Compound	System	Theory	Remark	Average number of Si neighbors per Ta atom	Average number of Ta neighbors around Ta
amorphous Ta36Si14N50	without spin, neighbours within 0.45 Å of the summed covalent radii	DFT-r2SCAN	a learned potential made the glass	1.72	7.30